Ca₂WO₅ [C2, monoclinic], (001) surface plane, outermost layer O, subsurface Ca, from the bulk band edges
functional: DFT-r2SCAN
electron affinity: 1.50 eV